Computed values

Within DFT-PBEsol, BaCa2ZnO4 in Cmmm is found to have a reciprocal of the direction-averaged inverse hole effective mass of 0.840 mₑ, a G_H of 30.49 GPa, an E_Hill of 82.98 GPa, a largest normal-mode wavenumber at the simulation cell's Brillouin-zone center of 481.4 cm^-1, a polycrystalline Poisson's ratio ν (Hill average) of 0.361 and a v_L (polycrystal) of 5.237 km/s.
Within DFT-PBEsol, rhombohedral GaBP2 in R3m (remark: doubtful: the gap is so narrow that the bands may be inverted) is found to have a reciprocal of the direction-averaged inverse hole effective mass of 0.260 mₑ.
orthorhombic Sr3AsBi in Pmmn was studied in DFT-PBEsol, where its reciprocal of the direction-averaged inverse hole effective mass equals 0.704 mₑ, its G_H equals 20.22 GPa, its E_Hill equals 50.54 GPa, its polycrystalline Poisson's ratio ν (Hill average) equals 0.249 and its v_L (polycrystal) equals 3.426 km/s.
tetragonal Cs2SbOF5 in I4mm was studied in DFT-r2SCAN (remark: doubtful), where its reciprocal of the direction-averaged inverse hole effective mass equals 3.439 mₑ.
AgCdAsS4 in I-4 was studied in DFT-PBEsol (remark: doubtful), where its reciprocal of the direction-averaged inverse hole effective mass equals 0.435 mₑ.
Within DFT-PBEsol, monoclinic HgPb2Cl4 in C2/m is found to have a reciprocal of the direction-averaged inverse hole effective mass of 0.480 mₑ, a G_H of 4.46 GPa, an E_Hill of 11.62 GPa, a polycrystalline Poisson's ratio ν (Hill average) of 0.303 and a v_L (polycrystal) of 1.740 km/s.
Within N12, KCuO in Cmcm (remark: doubtful) is found to have a reciprocal of the direction-averaged inverse hole effective mass of 0.930 mₑ.
Within SOGGA11, tetragonal LiTaN2 in I-42d is found to have a reciprocal of the direction-averaged inverse hole effective mass of 1.596 mₑ.
monoclinic InAl4AsPSb3 in Cm was studied in DFT-PBEsol (remark: doubtful), where its reciprocal of the direction-averaged inverse hole effective mass equals 0.180 mₑ.
tetragonal PbSn4SeTe4 in I4mm was studied in DFT-r2SCAN (remark: doubtful: the gap is so narrow that the bands may be inverted), where its reciprocal of the direction-averaged inverse hole effective mass equals 0.091 mₑ.
Within DFT-r2SCAN, CdSbP in C2 is found to have a reciprocal of the direction-averaged inverse hole effective mass of 0.179 mₑ.
Within DFT (LDA), Rb2NaInBr4 in P2/m (remark: doubtful) is found to have a reciprocal of the direction-averaged inverse hole effective mass of 1.246 mₑ.
orthorhombic Cd5SSe3Te in Imm2 was studied in AM05, where its reciprocal of the direction-averaged inverse hole effective mass equals 0.189 mₑ.
trigonal MgCd3Zn2O6 in P3m1 was studied in r2SCAN+rVV10, where its reciprocal of the direction-averaged inverse hole effective mass equals 0.479 mₑ.
Within DFT-r2SCAN, Li4TiSnO6 in C2/m is found to have a reciprocal of the direction-averaged inverse hole effective mass of 1.398 mₑ and a largest normal-mode wavenumber at the simulation cell's Brillouin-zone center of 693.4 cm^-1.
rhombohedral Cd6ZnS7 in R3m was studied in DFT-PBEsol, where its reciprocal of the direction-averaged inverse hole effective mass equals 0.305 mₑ, its G_H equals 18.73 GPa, its E_Hill equals 51.11 GPa, its single-crystal elastic constant C11 equals 91.77 GPa and its single-crystal elastic constant C12 equals 48.67 GPa.
triclinic KGaSiSeS3 in P1 was studied in HSEsol (remark: doubtful), where its reciprocal of the direction-averaged inverse hole effective mass equals 1.502 mₑ.
rhombohedral BaSrS2O6 in R-3 was studied in DFT-PBEsol (remark: doubtful: two programs disagree under PBEsol), where its reciprocal of the direction-averaged inverse hole effective mass equals 3.370 mₑ.
Within DFT-PBEsol, tetragonal AgZn2AlS4 in I-42m is found to have a reciprocal of the direction-averaged inverse hole effective mass of 0.532 mₑ, a G_H of 28.06 GPa, an E_Hill of 75.08 GPa, a single-crystal elastic constant C11 of 100.4 GPa and a single-crystal elastic constant C12 of 65.21 GPa.
Within DFT-PBEsol, trigonal SrNiSO6 in P312 is found to have a reciprocal of the direction-averaged inverse hole effective mass of 2.504 mₑ, a G_H of 62.92 GPa, an E_Hill of 162.1 GPa, a single-crystal elastic constant C11 of 268.8 GPa and a single-crystal elastic constant C12 of 103.1 GPa.
monoclinic Al2TeS in C2/m was studied in DFT (LDA), where its reciprocal of the direction-averaged inverse hole effective mass equals 0.595 mₑ and its largest normal-mode wavenumber at the simulation cell's Brillouin-zone center equals 461.1 cm^-1.
cubic CuGaC4P4 in P-43m was studied in DFT (LDA), where its reciprocal of the direction-averaged inverse hole effective mass equals 1.205 mₑ, its single-crystal elastic constant C11 equals 41.46 GPa, its single-crystal elastic constant C12 equals 43.14 GPa, its single-crystal elastic constant C44 equals -2.68 GPa and its largest normal-mode wavenumber at the simulation cell's Brillouin-zone center equals 1440 cm^-1.
triclinic InPOS3 in P1 was studied in DFT-r2SCAN (remark: doubtful: two programs disagree under PBEsol), where its reciprocal of the direction-averaged inverse hole effective mass equals 1.392 mₑ.
monoclinic Cu2CaSnSSe3 in Cm was studied in vdW-DF, where its reciprocal of the direction-averaged inverse hole effective mass equals 0.766 mₑ.
trigonal SrMg2AsP in P-3m1 (superlattice, 2/2 stacking) was studied in DFT (LDA), where its reciprocal of the direction-averaged inverse hole effective mass equals 0.296 mₑ.
Within GLLB-SC, orthorhombic Be2Zn2STe3 in Pmm2 is found to have a reciprocal of the direction-averaged inverse hole effective mass of 0.321 mₑ.
orthorhombic Ba2CaF6 in Immm was studied in MS0 (remark: doubtful), where its reciprocal of the direction-averaged inverse hole effective mass equals 4.565 mₑ.
Na2CoSnI6 in R3 was studied in DFT-r2SCAN (remark: doubtful), where its reciprocal of the direction-averaged inverse hole effective mass equals 0.695 mₑ, its G_H equals 7.51 GPa, its E_Hill equals 19.89 GPa, its single-crystal elastic constant C11 equals 30.16 GPa, its single-crystal elastic constant C12 equals 13.83 GPa and its single-crystal elastic constant C13 equals 13.62 GPa.
tetragonal SrMgAsBr in P4/nmm was studied in DFT-PBEsol, where its reciprocal of the direction-averaged inverse hole effective mass equals 1.062 mₑ, its G_H equals 15.82 GPa, its E_Hill equals 41.39 GPa, its single-crystal elastic constant C11 equals 65.10 GPa and its single-crystal elastic constant C12 equals 28.20 GPa.
Within DFT-r2SCAN, monoclinic CaMnSe2O8 in C2/m (remark: doubtful) is found to have a reciprocal of the direction-averaged inverse hole effective mass of 3.956 mₑ.
Within DFT-PBEsol, orthorhombic BaSrBr2I2 in Imma is found to have a reciprocal of the direction-averaged inverse hole effective mass of 0.922 mₑ, a G_H of 8.02 GPa, an E_Hill of 21.92 GPa, a largest normal-mode wavenumber at the simulation cell's Brillouin-zone center of 148.5 cm^-1, a polycrystalline Poisson's ratio ν (Hill average) of 0.366 and a v_L (polycrystal) of 2.744 km/s.
Within DFT-r2SCAN, CsBeP in P63/mmc is found to have a reciprocal of the direction-averaged inverse hole effective mass of 0.420 mₑ.